First-principles data

| compound | space group | case | expt. | theory | remark | result |
|---|---|---|---|---|---|---|
| ScGaAl2N4 | P3m1, no. 156 | -1.5% [0001] uniaxial strain, lateral dimensions fixed | - | mBEEF | - | E_strain 2.824 meV per atom; σ_uniaxial (tensile > 0) -4.906 GPa |
| Sr2Ca4P3At3 | C2/m, no. 12 | - | - | DFT-PBEsol | doubtful | electron effective mass 0.44 m_e |
| K2HSeI | P2_1/m, no. 11 | - | - | DFT (LDA) | doubtful: it includes the strain energy of another functional's geometry | E_f -1.13 eV atom⁻¹ |
| ordered Cd0.2Zn0.8Se | I-4m2, no. 119 | - | - | DFT-PBEsol | - | E_f -0.64 eV atom⁻¹ |
| Sc6Bi2SbS3 | C2/m | - | - | DFT-PBEsol | - | lowest zone-center optical phonon frequency (negative if imaginary) 70.12 1/cm |
| 1T-TaSe2 | - | -2% uniaxial deformation along [1-100] | - | rVV10 | - | density of states within about 0.2 eV of the Fermi energy 0.537 states/eV per atom; Fermi velocity averaged over the Fermi surface 5.116 10⁵ m/s; E_strain 3.411 meV per atom; σ_uniaxial (tensile > 0) -2.419 GPa |
| TiNb2Ta2N5 | P3m1, no. 156 | - | - | PET-OMAD-S (machine-learned potential) | - | Voigt–Reuss–Hill shear modulus 184.7 GPa; isotropic Young's modulus in the Voigt–Reuss–Hill (VRH) scheme 458.1 GPa; elastic stiffness c11 529.0 GPa; elastic stiffness c12 162.6 GPa; elastic stiffness c13 148.6 GPa; elastic stiffness c33 680.0 GPa |
| PdS2Cl6 | P-1, no. 2 | at 3 gigapascals | - | r2SCAN+D3(BJ) | doubtful: it relaxed to a cell whose proportions differ from the given one's by over 8% | volume 21.9 Å3/atom |
| Na3MnH6 | R-3 | - | - | PBEsol+SOC | - | largest on-site spin moment 2.096 Bohr magnetons; largest absolute orbital contribution to an atom's magnetic moment 0.055 Bohr magnetons |
| CsLiMnTe2 | I-4m2 | +1.6% biaxial strain in the (001) plane | - | hybrid DFT (HSE06) | not the ground state | cell parameter a 4.689 Å; unit-cell parameter c 15.53 Å; crystal density 4.377 g/cm^3; average nearest-neighbour interatomic distance 3.057 Å; shortest center-to-vertex distance in the Cs coordination polyhedron 4.058 Å; largest Cs–ligand distance in the first coordination shell 4.058 Å |
| Pb5S2Se3 | I4/mmm | - | - | AM05 | - | volume 27.5 Å3/atom |
| RbBrCl2 | R-3m | - | - | PET-MAD-S 1.6 (machine-learned potential) | - | compression modulus 13 GPa |
| Nb6PtAl | Pm-3, no. 200 | - | - | DFT (LDA) | - | density of states within about 0.2 eV of the Fermi energy 1.452 states/eV per atom |
| Ge3C | R-3m, no. 166 | under biaxial strain of +2.4% in the (0001) plane | - | DFT (LDA) | - | volume 17.1 Å3/atom |
| Hf3Pt2Au | P4/mmm | - | - | hybrid DFT (HSE06) | - | volume 18.8 Å3/atom |
| Ni5AuPd2 | Cmmm, no. 65 | - | - | HISS | - | computed bandgap 0.00 eV |
| TaRu2Si | P4/mmm, no. 123 | - | - | SCAN+rVV10 | - | density of states within about 0.2 eV of the Fermi energy 0.586 states/eV per atom; Fermi velocity averaged over the Fermi surface 4.914 10⁵ m/s |
| Hf2ZrS4Se2 | Cm, no. 8 | - | - | r2SCAN+D3(BJ) | doubtful | electron effective mass 0.62 m_e |
| NiAgC4N4 | Cmcm, no. 63 | - | - | rVV10 | - | computed bandgap 0.00 eV |
| Mg2Rh6C | Fm-3m | - | - | rev-vdW-DF2 | - | density of states within about 0.2 eV of the Fermi energy 0.734 states/eV per atom |
| SiO2 | Ibam, no. 72 | at 6 gigapascals | SiO2 (amorphous, fused silica) at ambient pressure: band gap 9.0 eV (298 K) | DD-RSH-CAM | - | computed bandgap 9.75 eV |
| TaCu5Al4 | P4/mmm, no. 123 | - | - | PET-OMat-S (machine-learned potential) | - | volume 13.5 Å3/atom |
| Pb2FeNbO6 | Fm-3m, no. 225 | - | - | hybrid DFT (HSE06) | not the ground state; doubtful: two programs disagree under PBEsol | net magnetic moment μ 0.50 μB/atom |
| Ti3Ir2NiAl3 | P-62m, no. 189 | (0001) plane strained biaxially by +4.5%, remaining dimensions unchanged | - | DFT-PBEsol | without LO-TO splitting | highest optical phonon frequency at Γ 309 1/cm |
| C38-type MnAlGe | - | under biaxial strain of -1% in the (110) plane | - | MACE-MPA-0 (machine-learned potential) | without LO-TO splitting | highest optical phonon frequency at Γ 309 1/cm |
| CaPdNiP2 | I-4m2 | +2.4% uniaxial strain along [001] | - | DFT-PBEsol | - | density of states within about 0.2 eV of the Fermi energy 0.452 states/eV per atom; E_strain 4.584 meV per atom; σ_uniaxial (tensile > 0) 3.872 GPa |
| Al5N2PAs2 | Cm, no. 8 | - | - | DFT (r2SCAN) | - | volume 16.4 Å3/atom |
| CdTi4SnC2 | P-6m2, no. 187 | - | - | mBEEF | - | E_f -0.71 eV atom⁻¹ |
| HfZrSn2S8 | C2/m | - | - | DFT-PBEsol | without LO-TO splitting | highest optical phonon frequency at Γ 324 1/cm |
| AgCuBi2S2Te2 | C2 | - | - | optPBE-vdW | - | harmonic mean of the directional hole effective masses 0.725 m_e |
| Rb2SrMgBi2 | P-4m2, no. 115 | lattice fixed to that of Cs2SrMgBi2 | - | DFT (LDA) | - | lowest zone-center optical phonon frequency (negative if imaginary) 44.56 1/cm |
| hexagonal YSi2 | - | -0.8% uniaxial deformation along [0001] | - | PET-MAD-S 1.6 (machine-learned potential) | - | E_strain 0.490 meV per atom; σ_uniaxial (tensile > 0) -1.051 GPa |